Simulation summary

- In₃PSb₂ (space group Imm2): PET-OMat-S (machine-learned potential) elastic Debye temperature 213.5 K
- Sc₂InAl₂N₅ (space group R3m): PBEsol elastic Debye temperature 784.6 K